Formula	Symmetry	System	Theory	Remark	Result
Sr2PbO4-type cadmium stannate	-	Li_Sn defect, 1 out of 4	r2SCAN+D3(BJ)-ATM	-	total spin moment per cell 3 μB; largest atomic spin magnetic moment 0.409 μB
Pt4Pd5Ge4	I4/m, tetragonal	(1 0 1) face, film 7.4 angstroms in thickness	r²SCAN	-	workfunction 5.06 eV
corundum-type gallium oxide	-	(0001) face, film 6.7 angstroms in thickness	PBEsol+D3	doubtful: it includes the strain energy of another functional's geometry	specific surface energy 1.65 J m⁻²
Mg15Y	P-6m2, hexagonal	-	r2SCAN+SOC	-	mean density of states in a window of roughly ±0.4 eV centred on EF 0.454 states/eV per atom
Mn5Fe3Co4Si4	P-43m	-	PET-OMat-S (machine-learned potential)	-	G_VRH 110.6 GPa; Hill-averaged Young's modulus 286.1 GPa; highest Γ-point phonon frequency of the simulation cell 368.1 cm^-1; energy relative to the composition-weighted average of Mn2CoSi and Fe2CoSi in their F-43m forms -13.33 meV per atom; Poisson's ratio (Hill) 0.293; polycrystalline longitudinal elastic wave velocity vl 7.126 km s⁻¹
InGa3Al2P6	C2, monoclinic	(1 0 0) face, film 5.9 angstroms in thickness	r2SCAN+D3(BJ)-ATM	-	ionization potential (IP) 5.77 eV
V2FePt3	Cmmm, orthorhombic	(0 1 0) face, film 17.0 angstroms in thickness	GGA-PBEsol	not the ground state; doubtful	workfunction 4.93 eV
ScInAl6N8	P3m1	neutral N vacancy (site 1 of 8), 64-atom cell	HSE	doubtful	total spin moment per cell 1 μB
YbCu2Si2	I4/mmm, tetragonal	-	r²SCAN	-	volume per atom 15.5 Å^3/atom
BaMg2Si2	I4/mmm, tetragonal	Li_Mg defect, 1 out of 10	HSE	-	mean density of states in a window of roughly ±0.4 eV centred on EF 0.172 states/eV per atom
ilmenite nickel titanate	-	Ta_Ni defect, 1 out of 8	r2SCAN+rVV10	not the ground state	total spin moment per cell 11 μB; largest atomic spin magnetic moment 1.598 μB
RhGa4	P-421c	(001) surface, 6.5 Å film	HSE	-	calculated energy gap 0.00 eV